Relaxed structures from a DFT study of interstitial H in amorphous In-Ga-Mg oxide (In:Ga:Mg = 1:1:1)

They can include metastable forms and reference structures, such as a clean host or a free molecule. Learned potentials proposed many of the starting structures, and made any amorphous part.

A periodic cell (Ga22HIn22Mg22O88, charge +1), relaxed in r2SCAN:
155
Lattice="12.3626 0 0 0 12.3626 0 0 0 12.3626" pbc="T T T"
O 4.906 3.374 0.348
Mg 2.716 2.93 0.46
Ga 5.047 5.217 0.608
O 6.681 6.069 0.676
In 3.139 9.229 0.706
Ga 10.687 5.403 0.996
Ga 0.123 8.224 0.988
O 9.033 4.47 1.058
O 5.971 0.71 1.196
O 0.12 6.411 1.212
O 5.022 8.419 1.21
O 10.857 9.052 1.177
In 6.817 9.685 1.205
Mg 4.292 12.078 1.168
Mg 10.946 11.066 1.371
O 0.57 11.59 1.48
Mg 12.21 2.861 1.602
O 8.325 8.239 1.564
O 8.377 11.121 1.609
O 3.469 1.448 1.696
In 8.033 0.876 1.933
O 9.971 1.872 1.893
Ga 5.247 2.301 1.916
Mg 1.917 5.495 1.922
O 3.945 5.931 1.935
O 1.712 3.595 1.985
O 1.578 8.951 2.049
Mg 7.916 6.237 2.196
O 7.108 2.656 2.522
O 9.951 6.471 2.629
Ga 9.898 8.307 2.65
O 3.548 10.918 2.641
O 11.368 4.398 2.681
Ga 1.659 10.822 2.735
Ga 4.843 7.361 2.773
Mg 9.365 3.672 2.858
O 0.102 1.851 3.342
In 2.227 2.07 3.323
O 6.4 10.089 3.322
O 10.622 11.234 3.28
Ga 8.716 10.901 3.408
O 4.751 3.192 3.498
Ga 11.682 6.177 3.454
O 6.502 7.157 3.557
O 1.254 6.214 3.704
O 11.651 8.115 3.729
O 7.933 4.828 3.813
In 10.657 0.914 3.851
O 3.637 8.139 3.9
Mg 1.383 8.204 3.867
O 8.453 0.25 4.033
Ga 4.926 10.982 3.958
Ga 6.573 3.427 4.126
O 9.113 9.248 4.119
O 0.815 10.455 4.302
Mg 12.04 3.525 4.384
O 5.459 0.297 4.517
O 10.085 2.849 4.659
Mg 7.239 8.83 4.692
Mg 11.148 9.84 4.651
O 2.344 0.489 4.754
O 1.943 3.482 4.935
Mg 3.902 4.325 4.894
Ga 7.114 6.019 4.979
O 11.591 5.335 5.208
O 5.801 4.801 5.351
Ga 0.906 11.917 5.492
Mg 7.216 0.433 5.57
Ga 3.545 8.688 5.635
O 4.223 10.439 5.634
O 11.573 0.284 5.724
O 7.241 2.505 5.667
In 1.289 5.91 5.829
O 1.783 8.193 5.808
In 4.059 0.736 5.967
O 7.066 10.491 5.971
Ga 8.972 3.128 6.082
O 7.475 7.41 6.05
O 3.301 5.673 6.255
O 4.174 2.91 6.403
H 7.809 10.794 6.536
O 11 9.719 6.616
Ga 2.28 2.984 6.73
O 8.627 4.838 6.819
In 10.534 5.946 6.855
O 1.368 10.982 6.995
O 8.389 0.107 7.211
In 5.884 3.834 7.245
O 4.453 8.282 7.186
In 0.482 8.984 7.218
O 0.945 4.099 7.275
O 0.137 6.817 7.422
In 5.507 10.259 7.393
In 10.441 0.404 7.541
O 2.541 1.31 7.529
O 5.423 0.249 7.561
O 9.952 2.554 7.587
Ga 4.071 6.53 7.696
O 9.722 7.426 7.979
O 5.721 5.791 8.105
In 7.561 6.98 8.09
Mg 11.819 3.152 8.217
In 9.706 9.529 8.264
O 12.224 1.225 8.517
O 7.636 9.146 8.484
O 7.048 2.819 8.605
Mg 7.138 0.704 8.656
O 10.827 4.876 8.741
Mg 0.788 5.445 8.732
In 1.389 12.107 8.688
In 4.167 1.299 9.048
In 8.851 3.918 9.029
O 2.727 6.305 9.043
O 10.405 11.344 9.143
O 0.865 9.387 9.204
O 5.391 10.239 9.403
O 4.287 3.351 9.459
O 8.311 5.929 9.758
O 3.141 12.077 9.751
O 0.623 3.605 9.896
In 10.451 6.677 9.953
Ga 7.058 9.927 10.089
O 7.766 11.679 10.206
Mg 3.447 4.933 10.315
In 1.851 7.887 10.289
O 10.233 8.768 10.316
O 5.814 1.191 10.434
O 0.266 6.364 10.441
In 12.238 1.755 10.645
In 11.776 10.178 10.628
O 10.195 1.709 10.669
In 6.029 3.311 10.667
Mg 4.074 10.664 10.723
O 0.542 11.992 10.706
Ga 9.456 12.341 10.886
O 8.03 3.628 11.029
O 3.671 8.596 11.147
O 4.989 5.695 11.164
Ga 0.55 4.741 11.397
O 7.256 8.745 11.476
Mg 5.591 7.541 11.719
Ga 6.603 0.155 11.751
Mg 8.166 5.444 11.819
O 0.854 8.967 11.846
O 2.303 4.733 11.93
O 10.47 11.238 11.902
O 9.904 6.531 11.991
Mg 9.286 8.457 12.147
O 8.246 0.931 12.159
O 5.641 10.952 12.171
O 1.152 1.699 12.327
Mg 9.345 2.718 12.291
O 11.544 3.955 12.341
Ga 1.428 12.217 12.329
O 2.97 11.223 12.355

A periodic cell (Ga22HIn22Mg22O88, charge +1), relaxed in HSE06:
155
Lattice="12.3626 0 0 0 12.3626 0 0 0 12.3626" pbc="T T T"
O 4.924 3.397 0.343
Mg 2.704 2.931 0.463
Ga 5.043 5.244 0.596
O 6.689 6.068 0.665
In 3.124 9.236 0.668
O 9.037 4.464 1.048
Ga 10.682 5.407 0.992
Ga 0.125 8.224 0.987
O 5.959 0.733 1.188
O 0.112 6.418 1.235
O 4.998 8.434 1.203
O 10.861 9.049 1.173
In 6.806 9.683 1.219
Mg 4.288 12.094 1.187
Mg 10.995 11.054 1.356
O 0.595 11.588 1.466
Mg 12.201 2.889 1.618
O 8.324 8.253 1.558
O 8.329 11.138 1.612
O 3.469 1.473 1.717
In 8.02 0.885 1.943
O 9.953 1.872 1.91
Ga 5.243 2.325 1.914
Mg 1.915 5.489 1.93
O 3.942 5.937 1.932
O 1.702 3.592 1.987
O 1.594 8.955 2.036
Mg 7.912 6.25 2.181
O 7.105 2.654 2.526
O 9.948 6.477 2.618
Ga 9.899 8.309 2.639
O 11.355 4.408 2.688
Ga 1.67 10.816 2.728
O 3.545 10.953 2.663
Ga 4.825 7.372 2.763
Mg 9.358 3.678 2.854
In 2.211 2.079 3.332
O 6.375 10.076 3.332
O 10.63 11.246 3.252
O 0.093 1.867 3.351
Ga 11.682 6.186 3.443
Ga 8.739 10.909 3.385
O 4.768 3.206 3.506
O 6.487 7.168 3.542
O 1.251 6.208 3.708
O 11.657 8.122 3.702
In 10.654 0.92 3.847
O 7.924 4.84 3.802
O 3.628 8.132 3.904
Mg 1.393 8.191 3.852
O 8.46 0.243 4.03
Ga 4.918 10.98 3.979
Ga 6.582 3.436 4.123
O 9.116 9.261 4.101
O 0.815 10.48 4.291
Mg 12.012 3.538 4.382
O 5.457 0.286 4.552
Mg 11.163 9.843 4.633
O 10.081 2.848 4.664
Mg 7.248 8.846 4.701
O 2.336 0.53 4.795
O 1.97 3.484 4.939
Mg 3.912 4.322 4.911
Ga 7.094 6.038 4.948
O 11.588 5.348 5.204
O 5.809 4.806 5.352
Ga 0.902 11.923 5.495
Mg 7.227 0.438 5.563
Ga 3.535 8.675 5.636
O 4.205 10.424 5.639
O 11.553 0.264 5.718
O 7.251 2.513 5.661
In 1.288 5.911 5.823
O 1.77 8.201 5.795
In 4.066 0.777 5.976
O 7.485 7.401 6.038
O 7.044 10.476 6.01
Ga 8.981 3.114 6.093
O 3.291 5.678 6.258
O 4.186 2.929 6.436
O 11.003 9.662 6.587
H 7.776 10.812 6.564
Ga 2.282 2.994 6.734
O 8.648 4.816 6.838
In 10.555 5.925 6.866
O 1.338 10.993 7.007
O 8.382 0.108 7.207
In 5.918 3.847 7.23
O 4.433 8.278 7.191
In 0.481 8.977 7.208
O 0.935 4.089 7.271
O 0.153 6.799 7.412
In 5.46 10.277 7.39
In 10.436 0.391 7.543
O 2.552 1.334 7.549
O 5.397 0.255 7.574
O 9.95 2.536 7.601
Ga 4.071 6.524 7.702
O 9.736 7.399 7.976
O 5.728 5.792 8.087
In 7.575 6.979 8.078
Mg 11.814 3.145 8.227
In 9.731 9.495 8.248
O 12.217 1.216 8.521
O 7.678 9.116 8.502
O 7.041 2.82 8.6
Mg 7.133 0.695 8.651
O 10.818 4.866 8.749
Mg 0.799 5.437 8.727
In 1.397 12.126 8.68
In 8.837 3.933 9.013
In 4.166 1.301 9.063
O 2.734 6.293 9.051
O 10.435 11.299 9.095
O 0.846 9.34 9.192
O 5.422 10.248 9.393
O 4.287 3.326 9.547
O 8.312 5.925 9.744
O 3.145 12.07 9.736
O 0.603 3.585 9.897
In 10.452 6.666 9.954
Ga 7.088 9.923 10.076
O 7.793 11.673 10.219
Mg 3.458 4.937 10.342
In 1.847 7.876 10.279
O 10.246 8.748 10.312
O 5.831 1.158 10.425
O 0.269 6.347 10.435
In 12.245 1.735 10.64
In 11.774 10.168 10.6
O 10.216 1.68 10.717
In 6.046 3.252 10.684
Mg 4.096 10.672 10.715
O 0.55 11.971 10.692
Ga 9.447 12.342 10.94
O 8.03 3.624 11.016
O 3.652 8.624 11.122
O 4.942 5.777 11.188
Ga 0.548 4.723 11.385
O 7.253 8.762 11.481
Mg 5.585 7.575 11.718
Ga 6.604 0.141 11.764
Mg 8.163 5.439 11.81
O 0.854 8.951 11.84
O 2.292 4.716 11.93
O 10.482 11.218 11.897
O 9.899 6.524 11.981
Mg 9.281 8.45 12.139
O 8.236 0.934 12.174
O 5.644 10.955 12.187
O 1.176 1.684 12.294
Mg 9.345 2.719 12.297
Ga 1.438 12.207 12.308
O 11.552 3.964 12.355
O 2.988 11.232 12.358

A periodic cell (Ga22In22Mg22O88), relaxed in r2SCAN:
154
Lattice="12.3626 0 0 0 12.3626 0 0 0 12.3626" pbc="T T T"
Mg 9.315 2.816 0.017
O 11.53 3.95 0.027
Mg 2.697 2.903 0.439
O 4.88 3.393 0.385
In 3.075 9.133 0.539
Ga 5.053 5.233 0.624
O 6.679 6.094 0.663
Ga 10.675 5.422 1.013
Ga 0.177 8.215 1.034
O 9.006 4.511 1.125
O 10.899 9.054 1.13
O 4.976 8.428 1.183
In 6.801 9.687 1.202
Mg 4.264 12.042 1.194
O 5.93 0.692 1.28
O 0.114 6.39 1.258
Mg 11.043 11.055 1.276
O 0.628 11.548 1.406
O 8.33 8.238 1.548
O 8.328 11.17 1.593
O 3.438 1.432 1.684
Mg 12.208 2.893 1.653
Ga 5.184 2.299 1.938
Mg 1.937 5.472 1.899
In 7.979 0.912 2.049
O 9.925 1.92 1.955
O 1.717 3.574 1.98
O 3.951 5.942 1.952
O 1.658 8.95 2.088
Mg 7.917 6.226 2.193
O 7.027 2.694 2.536
Ga 9.924 8.294 2.589
O 11.383 4.399 2.727
O 9.962 6.469 2.654
Ga 1.728 10.809 2.684
O 3.589 10.979 2.719
Ga 4.831 7.403 2.772
Mg 9.402 3.731 2.931
O 10.655 11.28 3.167
In 2.253 2.079 3.348
O 6.417 10.076 3.323
O 0.117 1.858 3.357
Ga 11.745 6.187 3.425
Ga 8.772 10.904 3.364
O 6.508 7.166 3.517
O 4.671 3.119 3.561
O 11.767 8.12 3.57
O 1.317 6.183 3.721
O 7.926 4.831 3.837
In 10.666 0.937 3.855
Mg 1.517 8.163 3.868
O 3.67 8.128 3.978
O 9.174 9.242 4.033
Ga 4.964 10.97 4.008
O 8.5 0.227 4.08
Ga 6.54 3.422 4.155
O 0.856 10.549 4.256
Mg 12.067 3.542 4.44
Mg 11.297 9.857 4.418
O 5.567 0.242 4.609
O 10.096 2.875 4.71
Mg 7.298 8.862 4.676
O 2.403 0.551 4.826
Mg 3.854 4.351 4.906
O 1.896 3.492 4.96
Ga 7.075 6.042 4.95
O 11.591 5.402 5.214
O 5.763 4.818 5.314
Ga 0.93 11.968 5.48
Mg 7.314 0.245 5.702
O 11.599 0.348 5.718
O 7.233 2.532 5.698
Ga 3.567 8.693 5.724
O 4.367 10.384 5.708
O 1.779 8.251 5.837
In 1.274 5.956 5.867
In 4.142 0.798 5.998
O 7.435 7.421 6.037
Ga 8.965 3.155 6.121
O 7.445 10.346 6.091
O 3.285 5.707 6.257
O 10.98 9.571 6.27
O 4.146 2.966 6.422
Ga 2.258 2.995 6.752
O 8.6 4.879 6.845
In 10.502 6.052 6.839
O 1.303 11.01 6.997
In 5.925 3.802 7.2
In 0.362 9.033 7.196
O 8.422 0.309 7.328
O 0.936 4.129 7.301
O 4.471 8.247 7.272
O 0.119 6.861 7.44
In 9.232 9.732 7.4
In 5.789 10.079 7.375
In 10.462 0.475 7.544
O 5.468 0.447 7.589
O 2.537 1.339 7.568
O 9.975 2.648 7.627
Ga 4.077 6.488 7.725
O 9.659 7.582 7.89
O 5.725 5.738 8.104
In 7.556 6.939 8.08
Mg 11.806 3.213 8.245
O 7.506 9.061 8.535
O 12.197 1.264 8.554
O 10.424 11.041 8.634
Mg 7.127 0.769 8.732
O 7.044 2.899 8.667
O 10.819 4.984 8.73
In 1.4 12.146 8.675
Mg 0.731 5.476 8.751
O 2.71 6.272 9.047
In 4.174 1.311 9.085
In 8.862 3.977 9.058
O 0.795 9.364 9.194
O 5.523 10.534 9.352
O 4.22 3.344 9.547
O 8.327 5.979 9.769
O 3.102 12.127 9.826
O 0.555 3.636 9.928
In 10.433 6.801 9.916
Ga 7.117 9.995 10.123
In 1.865 7.897 10.214
In 11.507 10.269 10.279
O 7.833 11.754 10.299
Mg 3.397 4.928 10.356
O 5.824 1.25 10.489
O 0.246 6.391 10.452
O 10.192 8.752 10.483
O 0.468 11.932 10.632
In 12.215 1.762 10.665
In 6.013 3.39 10.664
Mg 4.14 10.684 10.674
O 10.168 1.768 10.757
O 3.789 8.612 10.978
O 8.027 3.682 11.06
Ga 9.331 0.152 11.16
O 4.978 5.678 11.167
Ga 0.502 4.785 11.419
O 7.232 8.782 11.494
Mg 5.581 7.559 11.67
Ga 6.539 0.217 11.83
Mg 8.173 5.487 11.824
O 10.474 11.325 11.834
O 1.126 8.795 11.941
O 2.258 4.749 11.969
O 9.909 6.496 11.995
O 1.206 1.631 12.246
Mg 9.287 8.429 12.168
O 5.646 10.98 12.174
Ga 1.445 12.136 12.21
O 8.147 1.08 12.284
O 2.998 11.172 12.339

A periodic cell (Ga22In22Mg22O88), relaxed in HSE06:
154
Lattice="12.3626 0 0 0 12.3626 0 0 0 12.3626" pbc="T T T"
Mg 9.31 2.817 0.03
O 11.539 3.962 0.049
Mg 2.686 2.897 0.44
O 4.89 3.41 0.39
In 3.082 9.128 0.511
Ga 5.056 5.251 0.617
O 6.689 6.092 0.66
Ga 10.671 5.43 1.013
O 9.011 4.512 1.126
Ga 0.194 8.208 1.059
O 10.92 9.052 1.121
O 4.97 8.437 1.174
In 6.798 9.691 1.2
Mg 4.257 12.054 1.211
O 5.915 0.708 1.279
O 0.107 6.388 1.29
Mg 11.089 11.045 1.254
O 0.658 11.545 1.377
O 8.338 8.26 1.535
O 8.291 11.191 1.592
O 3.433 1.451 1.71
Mg 12.187 2.932 1.685
Ga 5.175 2.318 1.941
Mg 1.937 5.461 1.9
O 3.95 5.947 1.943
O 9.904 1.926 1.979
O 1.702 3.565 1.979
In 7.964 0.922 2.06
O 1.682 8.962 2.089
Mg 7.922 6.236 2.182
O 7.016 2.69 2.546
O 9.962 6.482 2.644
Ga 9.933 8.303 2.57
O 11.367 4.41 2.747
Ga 1.737 10.809 2.675
O 3.589 11.013 2.749
Ga 4.827 7.406 2.757
Mg 9.395 3.741 2.939
O 10.667 11.294 3.136
O 6.404 10.07 3.32
Ga 8.799 10.914 3.333
O 0.105 1.871 3.367
In 2.235 2.086 3.357
Ga 11.748 6.198 3.416
O 6.505 7.175 3.499
O 11.782 8.131 3.543
O 4.677 3.133 3.57
O 1.316 6.178 3.725
O 7.914 4.845 3.83
In 10.659 0.946 3.854
Mg 1.537 8.147 3.855
O 3.671 8.101 3.978
O 9.184 9.256 4.008
Ga 4.965 10.961 4.03
O 8.505 0.216 4.077
Ga 6.538 3.44 4.154
O 0.855 10.592 4.244
Mg 11.315 9.866 4.403
Mg 12.048 3.555 4.451
O 5.563 0.221 4.66
O 10.091 2.876 4.725
Mg 7.313 8.872 4.659
O 2.399 0.596 4.874
Mg 3.852 4.355 4.917
Ga 7.052 6.058 4.929
O 1.893 3.498 4.961
O 11.589 5.42 5.212
O 5.758 4.829 5.316
Ga 0.926 11.982 5.488
Mg 7.325 0.221 5.699
O 11.578 0.338 5.712
O 7.23 2.562 5.698
Ga 3.573 8.659 5.721
O 4.414 10.32 5.716
O 1.777 8.264 5.823
In 1.267 5.957 5.86
In 4.152 0.846 6.017
O 7.417 7.423 6.029
Ga 8.963 3.152 6.137
O 7.474 10.32 6.114
O 10.992 9.531 6.247
O 3.266 5.709 6.261
O 4.133 2.996 6.438
Ga 2.244 3.003 6.75
O 8.62 4.88 6.858
In 10.521 6.035 6.851
O 1.274 11.024 7.011
In 5.937 3.789 7.186
In 0.367 9.028 7.185
O 8.408 0.356 7.319
O 0.913 4.12 7.297
O 4.464 8.207 7.274
O 0.134 6.852 7.43
In 9.243 9.676 7.374
In 5.817 9.964 7.369
In 10.442 0.469 7.533
O 5.438 0.564 7.618
O 2.527 1.372 7.598
O 9.968 2.648 7.646
Ga 4.075 6.454 7.736
O 9.658 7.56 7.874
O 5.731 5.717 8.09
In 7.568 6.908 8.065
Mg 11.796 3.204 8.258
O 7.513 9.023 8.54
O 12.168 1.245 8.561
O 10.397 11.015 8.582
Mg 7.108 0.782 8.724
O 7.042 2.923 8.675
O 10.814 4.985 8.736
Mg 0.731 5.468 8.746
In 1.406 12.171 8.669
In 4.155 1.331 9.118
In 8.854 3.988 9.055
O 2.713 6.257 9.059
O 0.758 9.319 9.19
O 5.546 10.542 9.31
O 4.217 3.341 9.622
O 8.336 5.974 9.761
O 3.098 12.126 9.824
O 0.529 3.616 9.931
In 10.436 6.79 9.921
Ga 7.128 10.004 10.11
In 1.864 7.888 10.202
In 11.472 10.275 10.231
O 7.844 11.756 10.305
Mg 3.404 4.938 10.39
O 0.246 6.372 10.445
O 5.829 1.243 10.496
O 10.203 8.735 10.476
O 0.464 11.899 10.61
In 12.217 1.742 10.663
In 6.027 3.361 10.676
Mg 4.165 10.688 10.652
O 10.188 1.747 10.819
O 3.788 8.634 10.947
O 8.028 3.683 11.059
Ga 9.323 0.148 11.198
O 4.956 5.732 11.185
Ga 0.499 4.768 11.41
O 7.227 8.8 11.487
Mg 5.577 7.586 11.658
Ga 6.536 0.22 11.842
Mg 8.172 5.486 11.822
O 10.47 11.302 11.824
O 2.244 4.737 11.975
O 9.905 6.493 11.991
O 1.172 8.717 11.964
O 1.264 1.604 12.174
Mg 9.288 8.428 12.154
O 5.656 10.984 12.173
Ga 1.468 12.116 12.169
O 8.138 1.083 12.301
O 3.021 11.164 12.339

A periodic cell (Ga22HIn22Mg22O88, charge +1), relaxed in r2SCAN:
155
Lattice="12.3626 0 0 0 12.3626 0 0 0 12.3626" pbc="T T T"
O 4.909 3.375 0.364
Mg 2.727 2.928 0.466
Ga 5.051 5.216 0.631
O 6.687 6.067 0.685
In 3.151 9.226 0.71
Ga 10.692 5.398 1
Ga 0.126 8.221 0.991
O 9.042 4.459 1.057
O 5.972 0.708 1.203
O 0.124 6.405 1.212
O 5.033 8.423 1.213
O 10.859 9.047 1.173
In 6.829 9.689 1.213
Mg 4.289 12.076 1.186
Mg 10.917 11.061 1.365
O 0.559 11.575 1.471
Mg 12.215 2.864 1.607
O 8.33 8.234 1.554
O 8.4 11.12 1.62
O 3.476 1.449 1.71
In 8.037 0.871 1.94
O 9.974 1.868 1.89
Ga 5.253 2.298 1.932
Mg 1.923 5.497 1.928
O 3.943 5.953 1.938
O 1.716 3.594 1.985
O 1.583 8.939 2.045
Mg 7.909 6.258 2.212
O 7.12 2.651 2.534
O 9.954 6.467 2.628
Ga 9.896 8.303 2.645
O 3.541 10.904 2.64
O 11.371 4.397 2.684
Ga 1.652 10.81 2.727
Ga 4.84 7.383 2.789
Mg 9.359 3.676 2.862
O 0.102 1.849 3.342
In 2.228 2.068 3.328
O 6.409 10.099 3.313
O 10.624 11.236 3.285
Ga 8.711 10.899 3.43
O 4.766 3.224 3.49
Ga 11.689 6.178 3.451
O 6.497 7.176 3.564
O 1.264 6.214 3.707
O 11.661 8.11 3.72
In 10.655 0.915 3.84
O 7.928 4.839 3.824
Mg 1.398 8.204 3.874
O 3.638 8.169 3.915
O 8.454 0.256 4.037
Ga 4.924 10.961 3.97
Ga 6.583 3.428 4.14
O 9.125 9.24 4.116
O 0.815 10.443 4.3
Mg 12.044 3.523 4.384
O 5.395 0.317 4.463
Mg 11.147 9.826 4.644
O 10.087 2.846 4.661
O 2.324 0.493 4.76
Mg 7.265 8.927 4.803
O 1.937 3.482 4.931
Mg 3.908 4.317 4.902
Ga 7.086 6.045 4.971
O 11.6 5.333 5.205
O 5.809 4.794 5.373
Mg 7.123 0.361 5.501
Ga 0.906 11.904 5.486
O 11.57 0.275 5.72
O 7.241 2.467 5.666
Ga 3.543 8.726 5.655
O 4.188 10.485 5.653
In 1.295 5.905 5.83
O 1.789 8.191 5.822
In 4.04 0.682 5.984
O 7.11 10.595 5.973
Ga 8.967 3.094 6.084
O 7.481 7.406 6.07
O 3.301 5.659 6.263
O 4.163 2.892 6.394
O 10.997 9.704 6.611
Ga 2.277 2.968 6.722
O 8.65 4.791 6.85
In 10.539 5.916 6.854
O 1.34 10.982 7.003
H 8.149 11.562 6.981
O 8.384 0.133 7.241
O 4.487 8.277 7.169
In 0.477 8.971 7.223
In 5.861 3.813 7.257
O 0.945 4.086 7.276
O 0.137 6.802 7.428
In 5.651 10.225 7.352
O 2.536 1.294 7.532
O 5.435 0.315 7.571
In 10.551 0.392 7.565
O 9.951 2.48 7.584
Ga 4.082 6.535 7.685
O 9.721 7.388 7.979
O 5.718 5.776 8.117
In 7.555 6.956 8.105
Mg 11.826 3.147 8.232
In 9.694 9.482 8.243
O 12.269 1.23 8.542
O 7.635 9.113 8.521
O 7.056 2.82 8.609
Mg 7.067 0.751 8.727
O 10.822 4.844 8.748
Mg 0.811 5.438 8.733
In 1.415 12.081 8.709
In 4.155 1.322 9.046
In 8.85 3.911 9.032
O 2.738 6.314 9.042
O 10.385 11.324 9.1
O 0.879 9.395 9.203
O 4.296 3.373 9.438
O 5.396 10.275 9.366
O 8.314 5.92 9.773
O 3.142 12.113 9.799
O 0.636 3.605 9.904
In 10.459 6.658 9.955
Ga 7.038 9.939 10.103
O 7.761 11.699 10.183
Mg 3.456 4.945 10.313
In 1.859 7.889 10.29
O 10.241 8.752 10.299
O 5.807 1.222 10.45
O 0.272 6.359 10.436
In 11.773 10.162 10.625
O 10.205 1.697 10.671
In 12.252 1.76 10.665
In 6.019 3.352 10.681
Mg 4.089 10.666 10.714
O 0.528 11.978 10.711
Ga 9.441 12.343 10.894
O 8.031 3.619 11.034
O 3.683 8.593 11.147
O 5.017 5.665 11.17
Ga 0.561 4.744 11.402
O 7.258 8.753 11.483
Mg 5.612 7.528 11.735
Ga 6.591 0.175 11.761
Mg 8.176 5.435 11.832
O 0.85 8.959 11.842
O 2.317 4.735 11.93
O 10.444 11.21 11.884
O 9.913 6.526 11.991
Mg 9.29 8.454 12.138
O 8.245 0.926 12.163
O 5.656 10.956 12.154
O 1.171 1.685 12.331
Mg 9.348 2.713 12.296
O 11.556 3.947 12.341
Ga 1.432 12.199 12.326
O 2.979 11.215 12.359

A periodic cell (Ga22HIn22Mg22O88, charge +1), relaxed in HSE06:
155
Lattice="12.3626 0 0 0 12.3626 0 0 0 12.3626" pbc="T T T"
O 4.919 3.396 0.362
Mg 2.711 2.928 0.469
Ga 5.045 5.241 0.619
O 6.691 6.069 0.671
In 3.136 9.229 0.664
Ga 10.686 5.409 0.998
Ga 0.129 8.221 0.983
O 9.041 4.465 1.057
O 5.95 0.727 1.208
O 0.117 6.412 1.227
O 5.007 8.434 1.201
O 10.863 9.044 1.163
In 6.814 9.686 1.227
Mg 4.277 12.09 1.211
Mg 10.982 11.046 1.346
O 8.329 8.249 1.544
O 0.589 11.572 1.453
Mg 12.206 2.896 1.625
O 8.343 11.144 1.621
O 3.469 1.473 1.732
O 9.949 1.876 1.913
Ga 5.24 2.323 1.935
Mg 1.92 5.49 1.932
O 3.938 5.957 1.932
In 8.015 0.886 1.967
O 1.705 3.592 1.988
O 1.601 8.94 2.027
Mg 7.904 6.263 2.196
O 7.102 2.654 2.539
O 9.949 6.473 2.619
Ga 9.896 8.305 2.627
O 11.361 4.409 2.693
Ga 1.665 10.801 2.716
O 3.537 10.934 2.664
Ga 4.824 7.392 2.776
Mg 9.361 3.691 2.868
O 10.636 11.251 3.248
O 0.094 1.865 3.348
In 2.212 2.077 3.338
O 6.378 10.077 3.323
Ga 11.69 6.189 3.443
Ga 8.743 10.909 3.399
O 4.772 3.231 3.508
O 6.482 7.168 3.538
O 1.261 6.207 3.71
O 11.673 8.117 3.681
In 10.655 0.923 3.837
O 7.923 4.845 3.821
Mg 1.416 8.189 3.855
O 3.632 8.157 3.919
O 8.464 0.246 4.042
Ga 4.915 10.956 3.991
Ga 6.587 3.435 4.142
O 9.132 9.255 4.091
O 0.819 10.468 4.286
Mg 12.026 3.537 4.386
O 5.396 0.303 4.497
Mg 11.17 9.826 4.612
O 10.09 2.845 4.671
O 2.32 0.535 4.804
Mg 7.279 8.95 4.81
O 1.954 3.484 4.939
Mg 3.914 4.317 4.921
Ga 7.069 6.06 4.944
O 11.597 5.347 5.202
O 5.816 4.798 5.374
Mg 7.132 0.345 5.504
Ga 0.905 11.909 5.488
O 11.554 0.253 5.712
O 7.25 2.47 5.663
Ga 3.541 8.707 5.658
O 4.186 10.459 5.665
In 1.293 5.907 5.825
O 1.781 8.197 5.808
In 4.053 0.728 5.994
O 7.102 10.591 5.999
Ga 8.975 3.08 6.095
O 7.477 7.404 6.056
O 3.291 5.666 6.265
O 4.171 2.915 6.429
O 11.002 9.614 6.555
Ga 2.276 2.976 6.729
O 8.668 4.773 6.862
In 10.557 5.896 6.866
O 1.306 10.993 7.014
H 8.138 11.561 6.998
In 5.897 3.817 7.24
O 4.474 8.266 7.178
In 0.477 8.964 7.208
O 8.383 0.125 7.253
O 0.933 4.075 7.277
In 5.627 10.226 7.347
O 0.151 6.783 7.419
O 5.42 0.335 7.583
In 10.556 0.381 7.564
O 2.547 1.316 7.552
O 9.946 2.462 7.599
Ga 4.082 6.523 7.694
O 9.725 7.36 7.974
O 5.726 5.769 8.1
In 7.56 6.956 8.091
Mg 11.818 3.144 8.243
In 9.717 9.445 8.201
O 12.262 1.227 8.55
O 7.668 9.095 8.523
O 7.05 2.82 8.61
Mg 7.066 0.741 8.732
Mg 0.822 5.43 8.729
In 1.422 12.101 8.699
O 10.806 4.835 8.757
In 8.832 3.929 9.021
O 10.462 11.244 9.008
In 4.157 1.321 9.061
O 2.743 6.299 9.052
O 0.863 9.345 9.185
O 5.44 10.302 9.358
O 4.291 3.345 9.528
O 8.309 5.92 9.76
O 3.146 12.104 9.783
O 0.61 3.59 9.909
In 10.456 6.652 9.954
Ga 7.081 9.943 10.086
O 7.804 11.702 10.204
Mg 3.461 4.946 10.342
In 1.852 7.88 10.277
O 10.245 8.734 10.292
O 5.823 1.193 10.449
O 0.271 6.344 10.429
In 11.761 10.158 10.576
O 10.223 1.674 10.74
In 12.256 1.741 10.662
In 6.03 3.303 10.701
Mg 4.115 10.673 10.702
O 0.536 11.957 10.694
Ga 9.413 0.007 11.003
O 8.028 3.62 11.027
O 3.667 8.618 11.115
O 4.976 5.736 11.188
Ga 0.553 4.732 11.395
O 7.255 8.771 11.48
Mg 5.609 7.558 11.729
Ga 6.575 0.169 11.79
Mg 8.17 5.438 11.822
O 0.849 8.948 11.83
O 2.301 4.721 11.932
O 10.457 11.197 11.877
O 9.906 6.52 11.981
Mg 9.284 8.449 12.126
O 8.217 0.949 12.197
O 5.658 10.957 12.174
O 1.197 1.669 12.295
Mg 9.345 2.731 12.318
Ga 1.445 12.188 12.299
O 11.558 3.96 12.36
O 2.999 11.222 12.36
